We ran r2SCAN, from the optical spectrum on Sc3S4 (space group Cmmm) and found that its free-carrier plasma frequency ωp is 3.71 eV.

We ran r2SCAN, from the optical spectrum on Ca2Sc4O7 (space group P-1) and found that its free-carrier plasma frequency ωp is 3.13 eV.

We ran r2SCAN, from the optical spectrum on Ge1 Lu3 S2 (space group Immm) and found that its free-carrier plasma frequency ωp is 4.43 eV.

We ran r2SCAN, from the optical spectrum on Ca2 Cu1 H6 Ni1 (space group Fm-3m) and found that its free-carrier plasma frequency ωp is 4.40 eV.

When Hf1 N3 Sc2 (space group P-3m1) is calculated with r2SCAN, from the optical spectrum, the free-carrier plasma frequency ωp is 5.36 eV.

We ran r2SCAN, from the optical spectrum on molybdenum(IV) oxide (MoO2) (space group Pnma) and found that its free-carrier plasma frequency ωp is 2.63 eV.

We ran PBEsol, from the optical spectrum on Al15 Ca4 Ho1 (space group R-3m) (wavelength: 532, thickness: 10) and found that its free-carrier plasma frequency ωp is 5.01 eV.

We ran r2SCAN, from the optical spectrum on Cu4Si (space group P213) and found that its free-carrier plasma frequency ωp is 3.54 eV.

We ran r2SCAN, from the optical spectrum on Mg3NbN3F (space group Pm-3m) and found that its free-carrier plasma frequency ωp is 4.66 eV.

We ran r2SCAN, from the optical spectrum on Cr2Al4SiB2 (space group Cmmm) and found that its free-carrier plasma frequency ωp is 5.43 eV.

When SrCaNb2O6 (space group Pmn21) is calculated with r2SCAN, from the optical spectrum, the free-carrier plasma frequency ωp is 4.23 eV.

When Ba3 O9 Sb1 Sn2 (space group P-3m1) is calculated with r2SCAN, from the optical spectrum, the free-carrier plasma frequency ωp is 2.90 eV.

We ran r2SCAN, from the optical spectrum on Co3 Ge1 Si5 (space group P4/nmm) and found that its free-carrier plasma frequency ωp is 5.73 eV.

We ran r2SCAN, from the optical spectrum on Cl4 Cu7 S3 (space group I-4m2) and found that its free-carrier plasma frequency ωp is 2.76 eV.

We ran r2SCAN+rVV10, from the optical spectrum on LiSc3S4 (space group R-3m) and found that its free-carrier plasma frequency ωp is 3.39 eV.

We ran PBEsol, from the optical spectrum on B1 lanthanum monotelluride (wavelength: 633, thickness: 10) and found that its free-carrier plasma frequency ωp is 4.98 eV.

When Ca1 La1 Te4 Y2 (space group P4/mmm) (wavelength: 555, thickness: 200) is calculated with PBEsol, from the optical spectrum, the free-carrier plasma frequency ωp is 4.70 eV.

When Li2 Rh3 Si5 (space group Ibam) is calculated with r2SCAN, from the optical spectrum, the free-carrier plasma frequency ωp is 3.12 eV.

We ran r2SCAN+rVV10, from the optical spectrum on Pt1 Te6 (space group R-3) and found that its free-carrier plasma frequency ωp is 5.64 eV.

When Bi2 F12 Hg4 Ta1 (space group P1) is calculated with r2SCAN+rVV10, from the optical spectrum, the free-carrier plasma frequency ωp is 3.58 eV.

When K2In2BiSb (space group P4/nmm) is calculated with r2SCAN+rVV10, from the optical spectrum, the free-carrier plasma frequency ωp is 4.06 eV.

When Se2 Sn3 Ta1 (space group P63/mmc) is calculated with r2SCAN, from the optical spectrum, the free-carrier plasma frequency ωp is 5.43 eV.

When Mg2 S3 Zr1 (space group P-3m1) is calculated with r2SCAN+rVV10, from the optical spectrum, the free-carrier plasma frequency ωp is 2.73 eV.

We ran r2SCAN, from the optical spectrum on Ca4 Ir1 Y1 (space group I4/m) and found that its free-carrier plasma frequency ωp is 2.65 eV.